Simulation summary

Compound & Symmetry & Case & Theory & Remark & Result \\
\hline
ordered Hf0.5Zr0.5O2 & Pc & carbon-tantalum pair (C_O–Ta_Hf), polar orthorhombic phase, Hf and Zr in alternate (001) planes, charge -3, on the O site with 2 Hf at 2.13 to 2.25 Å and 2 Zr at 2.13 to 2.26 Å, atom: O with 1 Hf at 2.05 Å, 1 Ta at 2.13 Å, 2 Zr at 2.18 to 2.44 Å and 3 O at 2.46 to 2.56 Å, 2.1 Å from the defect & PBEsol ΔSCF on r²SCAN geometries & such values missed their lab check & O 1s BE shift referenced to the same crystallographic site in the pristine host -0.22 eV; O 1s BE shift referenced to the mean over O sites in the pristine host -0.44 eV \\
hydroxylated monoclinic ZrO2(-111), with 4.5 bridging OH per nm² & - & O atom (bonded to C and Si, and to Zr of the surface; one of 3 alike) of intact adsorbed Si(OEt)4, coverage 0.75 per nm² & r²SCAN ΔSCF on r²SCAN+rVV10 geometries & not checked against measurements; a bond of the surface opens & ΔEB(O 1s) relative to O bound to C and Si in gaseous Si(OC₂H₅)₄ -0.42 eV; initial-state part of the O 1s shift (relative to O bonded to C and Si in gaseous Si(OEt)4) 1.13 eV; final-state (screening) part of the O 1s shift (relative to O bonded to C and Si in gaseous Si(OEt)4) -1.55 eV \\
clean (10-10) surface of β-Si3N4 & - & O atom (bonded to 2 H, and to Si of the surface) of intact adsorbed H2O, coverage 0.76 per nm² & r²SCAN ΔSCF on r²SCAN+rVV10 geometries & not checked against measurements; less sure, as electrons probably drifted into a level that the hole pulls down & ΔEB(O 1s) relative to O bound to 2 H in H2O(g) 3.14 eV; electronic relaxation part of the oxygen 1s XPS shift, referenced to O attached to 2 H in H2O vapour -1.96 eV \\
monoclinic HfO2(001) between TiN(111) electrodes & - & O atom (bonded to 3 Hf at 2.02 to 2.20 Å; 2.4 Å from the defect's centre; 3.2 Å into the monoclinic HfO2(001) from the electrode's outer plane) at an O vacancy (0.9 Å outside the electrode's outer plane) in a stack & r²SCAN ΔSCF & atoms' shifts narrowly missed their lab check; one small model of the interface; the shift's zero is unsure by a few tenths of an eV & O 1s core-level shift relative to the mean binding energy 3 to 5.5 Å from the metal in defect-free monoclinic HfO2(001) -0.30 eV \\
a-Al2O3 on a-InGa3Zn2O8 & - & O atom (bonded to 3 Al at 1.77 to 1.87 Å; 2.4 Å from the defect's centre; 5.3 Å into the amorphous Al2O3 from the other interface) at an O vacancy (charge 0; 5.2 Å into the amorphous Al2O3 from the interface) in a stack & PBEsol ΔSCF on HSE06 geometries & atoms' shifts narrowly missed their lab check; one small model of the interface & O 1s CLS vs. mean BE inside defect-free a-Al2O3 -0.06 eV; O 1s binding energy shift due to initial-state effects, relative to the line averaged over the interior of the amorphous Al2O3 before the defect is introduced 0.25 eV; O 1s final-state shift, referenced to the mean peak position in the interior of the pristine amorphous Al2O3 -0.31 eV \\
amorphous In-Zn-O with In:Zn = 1:3 & - & O atom (of a hydroxyl; neighbours Zn at 2.04 Å (which has 4 O), Zn at 2.05 Å (4 O), In at 2.21 Å (6 O); H at 1.005 Å; 1.01 Å from the defect) at interstitial H (charge +1; as a hydroxyl; nearest metals Zn at 2.3 Å, Zn at 2.4 Å, In at 2.7 Å, Zn at 2.9 Å and Zn at 3.2 Å) & LAK ΔSCF on r²SCAN geometries & a learned potential made the glass; includes a lasting rearrangement of the glass; without the cell's charged background, about 0.2 eV higher per unit of positive charge & EB(O 1s) − ⟨EB(O 1s, defect-free film)⟩ 1.39 eV \\
non-crystalline Al2O3 on (001)-oriented In2O3 in the bixbyite structure & - & O atom (bonded to 2 Al at 1.84 to 1.96 Å and 1 In at 2.21 Å; 2.0 Å from the defect's centre; 0.5 Å into the amorphous Al2O3 from the interface) at an O vacancy (charge 0; 0.1 Å into the amorphous Al2O3 from the interface) in a stack & r²SCAN ΔSCF on HSE06 geometries & atoms' shifts narrowly missed their lab check; one small model of the interface; includes a wider rearrangement of the stack; includes this model's interface dipole & core-level O 1s binding-energy shift (relative to the mean line inside the bixbyite In2O3 without the defect) 0.77 eV \\
SiO2-covered Si(001) (model #4) & - & O atom (bonded to 2 Si at 1.61 to 1.62 Å with an angle of 138°; 2.0 Å from the defect's centre; 3.5 Å into the amorphous SiO2 from the interface) at a Si dangling bond (backed by three O) with added F (charge 0; 2.6 Å into the amorphous SiO2 from the interface) in a stack & HSE06 ΔSCF & atoms' shifts narrowly missed their lab check; one small model of the interface & O 1s CLS vs. mean BE inside defect-free a-SiO2 -0.04 eV \\
a-InGaZnO (In:Ga:Zn = 4:1:1) & - & O atom (neighbours Ga at 1.83 Å (which has 4 O), In at 2.15 Å (4 O), In at 2.15 Å (5 O); 2.47 Å from the defect) at interstitial H (charge -1; as H on metal; nearest metals In at 1.9 Å, In at 2.0 Å, In at 2.7 Å, In at 2.9 Å and In at 3.5 Å) & HSE06 ΔSCF on r²SCAN geometries & not checked against measurements; a learned potential made the glass; usually not the lowest form at this charge; without the cell's charged background, about 0.2 eV higher per unit of positive charge & EB(O 1s) − ⟨EB(O 1s, defect-free film)⟩ -0.09 eV \\
amorphous In-Zn-O with In:Zn = 1:5 & - & O atom (neighbours Zn at 1.96 Å (which has 4 O), Zn at 1.97 Å (4 O), Zn at 2.02 Å (5 O), In at 2.14 Å (6 O)), defect-free, quenched sample 5 & HSE06 ΔSCF on r²SCAN geometries & not checked against measurements; a learned potential made the glass & EB(O 1s) − ⟨EB(O 1s, defect-free film)⟩ -0.14 eV \\
amorphous HfO2 on amorphous Al2O3 & - & O atom (bonded to 2 Al at 1.70 to 1.76 Å with an angle of 145°; 4.4 Å from the defect's centre; 5.5 Å into the amorphous Al2O3 from the other interface) at an O vacancy (charge 0; 4.2 Å into the amorphous Al2O3 from the interface) in a stack & r²SCAN ΔSCF on HSE06 geometries & atoms' shifts narrowly missed their lab check; one small model of the interface; not converged with the cell's size & O 1s CLS vs. mean BE inside defect-free a-Al2O3 -0.71 eV \\
(-111) face of monoclinic-phase HfO2 hydroxylated to 2.3 terminal and 2.3 bridging OH nm⁻² with 2.3 coadsorbed H2O nm⁻² & - & O atom (bonded to Mo, and to Hf of the surface) of intact adsorbed MoO2Cl2, coverage 0.76 per nm² & HSE06 ΔSCF on r²SCAN+rVV10 geometries & not checked against measurements; a bond of the surface opens & ΔBE(O 1s) vs. O bonded to Mo in MoO2Cl2(g) -2.66 eV \\
(0001) GaN capped with Al2O3 & - & O atom (bonded to 2 Al at 1.75 to 1.85 Å and 1 Ga at 1.96 Å; 3.9 Å from the defect's centre; 1.1 Å into the amorphous Al2O3 from the interface at the Ga face (0001) of GaN) at an N vacancy (charge +3; 1.5 Å into the GaN from the interface at the Ga face (0001) of GaN) in a stack & PBEsol ΔSCF on HSE06 geometries & atoms' shifts narrowly missed their lab check; one small model of the interface; the glass has partly ordered; includes a wider rearrangement of the stack; atoms move off their sites & XPS binding-energy shift of O 1s from the same atom's defect-free value 1.68 eV; initial-state part of the defect-induced O 1s BE shift (same atom, with vs. without the defect) 1.57 eV; final-state term of ΔEB(O 1s) relative to the same atom in the defect-free model 0.11 eV \\
monoclinic HfO2(001) film with TaN(001) top and bottom electrodes & - & added O atom (bonded to 4 Ta at 2.02 to 2.12 Å; 3.4 Å into the electrode from the electrode's outer plane) at interstitial O (3.4 Å into the electrode from the electrode's outer plane) in a stack & PBEsol ΔSCF on r²SCAN geometries & atoms' shifts narrowly missed their lab check; one small model of the interface; the stack has a lower, rebuilt form; includes a wider rearrangement of the stack; the shift's zero is unsure by a few tenths of an eV; includes this model's interface dipole & O 1s core-level shift relative to the mean binding energy 3 to 5.5 Å from the metal in defect-free monoclinic HfO2(001) -0.13 eV; initial-state contribution to the O 1s core-level shift relative to the average line 3 to 5.5 Å from the metal in defect-free monoclinic HfO2(001) 0.23 eV; final-state relaxation contribution to the O 1s binding energy shift relative to the average for atoms 3 to 5.5 Å from the metal in pristine monoclinic HfO2(001) -0.36 eV \\
amorphous In-Zn-O with In:Zn = 1:2 & - & O atom (of a hydroxyl; neighbours Zn at 2.05 Å (which has 5 O), In at 2.17 Å (6 O), Zn at 2.38 Å (5 O); H at 0.966 Å; 0.97 Å from the defect) at interstitial H (charge -1; as a hydroxyl; nearest metals Zn at 2.5 Å, In at 2.8 Å, Zn at 2.9 Å, Zn at 3.1 Å and In at 3.1 Å) & LAK ΔSCF on r²SCAN geometries & a learned potential made the glass; it may ionize in a larger cell; metals trap two of the electrons, and in HSE06 such forms are almost never as stable as charge +1; without the cell's charged background, about 0.2 eV higher per unit of positive charge & EB(O 1s) − ⟨EB(O 1s, defect-free film)⟩ 1.36 eV \\
amorphous Ga-Zn-O with Ga:Zn = 5:1 & - & O atom (neighbours Ga at 1.91 Å (which has 4 O), Ga at 1.93 Å (4 O), Ga at 2.00 Å (4 O); 2.1 Å from the defect) at an O vacancy (charge +2; the missing O was bonded to 3 Ga; nearest metals Ga at 1.9 Å, Ga at 2.8 Å, Ga at 2.9 Å, Ga at 3.1 Å and Ga at 3.6 Å) & r²SCAN ΔSCF & not checked against measurements; a learned potential made the glass; includes a lasting rearrangement of the glass; without the cell's charged background, about 0.2 eV higher per unit of positive charge & EB(O 1s) − ⟨EB(O 1s, defect-free film)⟩ 0.92 eV \\
Al2O3 on (0001) 4H-SiC & - & O atom (bonded to 4 Al at 1.77 to 2.14 Å; 2.0 Å from the defect's centre; 2.6 Å into the amorphous Al2O3 from the interface at the C face (000-1) of 4H-SiC) at an O vacancy (charge 0; 2.1 Å into the amorphous Al2O3 from the interface at the C face (000-1) of 4H-SiC) in a stack & r²SCAN ΔSCF on HSE06 geometries & atoms' shifts narrowly missed their lab check; one small model of the interface & O 1s CLS vs. mean BE inside defect-free a-Al2O3 0.00 eV \\
periclase (MgO) & - & boron-sodium pair (B_Mg–Na_Mg), charge 0, atom: O with 1 B at 1.40 Å, 3 Mg at 2.14 to 2.25 Å and 1 Na at 2.24 Å, 1.4 Å from the defect & r²SCAN ΔSCF & such values missed their lab check & ΔBE(O 1s) vs. defect-free bulk 1.63 eV; initial-state component of the oxygen 1s XPS chemical shift, referenced to the defect-free host 1.43 eV; final-state relaxation contribution to the O 1s BE shift from the perfect-lattice value 0.20 eV \\
a-InGaZnO (In:Ga:Zn = 10:1:1) & - & O atom (neighbours Zn at 1.88 Å (which has 4 O), In at 2.08 Å (6 O), Zn at 2.11 Å (5 O), In at 2.40 Å (6 O); 2.57 Å from the defect) at interstitial H (charge -1; as H on metal; nearest metals Zn at 1.8 Å, In at 1.9 Å, In at 2.9 Å, In at 3.3 Å and In at 3.4 Å) & HSE06 ΔSCF on r²SCAN geometries & not checked against measurements; a learned potential made the glass; the structure isn't a minimum in HSE06; usually not the lowest form at this charge; without the cell's charged background, about 0.2 eV higher per unit of positive charge & EB(O 1s) − ⟨EB(O 1s, defect-free film)⟩ -0.72 eV \\
(101)-oriented α-cristobalite SiO2 with surface concentrations of 2.4 × 10¹⁴ OSi(CH3)3/cm² and 2.4 × 10¹⁴ OH/cm² & - & O atom (in a molecule with no bond to the surface; bonded to H and S; donating an H bond to O) of intact adsorbed MeSO3H, coverage 0.61 per nm² & r²SCAN ΔSCF on r²SCAN+rVV10 geometries & not checked against measurements; one of several forms of this termination & core-level O 1s binding-energy shift (relative to O bonded to H and S in gaseous MeSO3H) -1.80 eV; initial-state part of the O 1s shift (relative to O bonded to H and S in gaseous MeSO3H) -0.63 eV; final-state (screening) part of the O 1s shift (relative to O bonded to H and S in gaseous MeSO3H) -1.17 eV \\
glassy Ga2O3 & - & O atom (neighbours Ga at 1.85 Å (which has 4 O), Ga at 1.94 Å (5 O), Ga at 2.05 Å (5 O); 2.5 Å from the defect) at an O vacancy (charge +2; the missing O was bonded to 3 Ga; nearest metals Ga at 2.2 Å, Ga at 2.5 Å, Ga at 2.5 Å, Ga at 3.0 Å and Ga at 3.6 Å) & HSE06 ΔSCF on r²SCAN geometries & not checked against measurements; a learned potential made the glass; without the cell's charged background, about 0.2 eV higher per unit of positive charge & EB(O 1s) − ⟨EB(O 1s, defect-free film)⟩ -0.66 eV \\
α-Al2O3 & - & germanium-magnesium pair (Ge_Al–Mg_Al), charge 0, atom: O with 2 Al at 1.84 to 1.88 Å, 1 Ge at 1.92 Å and 1 Mg at 2.13 Å, 1.9 Å from the defect & r²SCAN ΔSCF & such values missed their lab check & ΔBE(O 1s) vs. defect-free bulk 0.01 eV; initial-state component of the oxygen 1s XPS chemical shift, referenced to the defect-free host 0.22 eV; final-state relaxation contribution to the O 1s BE shift from the perfect-lattice value -0.21 eV \\
a-Al2O3 on a-InGaZn4O7 & - & O atom (bonded to 2 Al at 1.78 to 1.81 Å and 1 Zn at 2.20 Å; 4.1 Å from the defect's centre; 0.6 Å into the amorphous Al2O3 from the interface) at an O vacancy with 2 N in place of 2 O beside it (charge +3; spin moment 1 μB; 1.3 Å into the amorphous Al2O3 from the interface) in a stack & PBEsol ΔSCF on HSE06 geometries & atoms' shifts narrowly missed their lab check; one small model of the interface; the mean of any spin-split line; includes a wider rearrangement of the stack; atoms move off their sites & O 1s CLS vs. mean BE inside defect-free a-Al2O3 0.34 eV \\
(001)Si/Al2O3 structure & - & O atom (bonded to 3 Al at 1.77 to 1.97 Å; 2.3 Å from the defect's centre; 5.2 Å into the amorphous Al2O3 from the interface) at an O vacancy (charge +2; 6.7 Å into the amorphous Al2O3 from the interface) in a stack & r²SCAN ΔSCF on HSE06 geometries & atoms' shifts narrowly missed their lab check; one small model of the interface; includes a wider rearrangement of the stack; atoms move off their sites & XPS binding-energy shift of O 1s from the same atom's defect-free value 0.71 eV \\